DFT results

Within r2SCAN+SOC, a neutral N interstitial in Ti3HfCN3 (space group Pm-3m) (32-atom cell) is found to have a density of electronic states g(E) within roughly 0.4 eV on either side of the Fermi level of 0.350 states/eV per atom.
Within DFT-r2SCAN, Hf_Ta in TaNbMoP3 (space group #156) (1-in-4 replacement) is found to have a density of electronic states g(E) within roughly 0.4 eV on either side of the Fermi level of 0.330 states/eV per atom.
Within SG4, Re substituting for Mo (next to 8 Mo and 4 Ni) in Mo6PtNi (space group P4/mmm) (1 in 24) is found to have a density of electronic states g(E) within roughly 0.4 eV on either side of the Fermi level of 0.862 states/eV per atom.
Within DFT-r2SCAN, Sr2TaNbO6 (space group #123) is found to have a density of electronic states g(E) within roughly 0.4 eV on either side of the Fermi level of 0.227 states/eV per atom.
Cd_Sn in Ti3Sn (space group #221) (1-in-8 replacement) was studied in r2SCAN+D3(BJ)-ATM, where its density of electronic states g(E) within roughly 0.4 eV on either side of the Fermi level equals 1.312 states/eV per atom.
Within DFT-r2SCAN, Mn10Ge3Si3 (space group #189) is found to have a density of electronic states g(E) within roughly 0.4 eV on either side of the Fermi level of 0.418 states/eV per atom, a spin polarization near E_F of -22.76 % and a highest spin moment of any atom of 3.434 μ_B.
Within DFT-HSE06, neutral V_Mo (site 2 of 2) in Ta4Mo3 (space group #139) (calculated in a cell of 35 atoms) is found to have a density of electronic states g(E) within roughly 0.4 eV on either side of the Fermi level of 0.771 states/eV per atom.
Neutral V_Sr (site 2 of 2) in SrCu (space group #62) (calculated in a cell of 32 atoms) was studied in r2SCAN+SOC, where its density of electronic states g(E) within roughly 0.4 eV on either side of the Fermi level equals 0.535 states/eV per atom.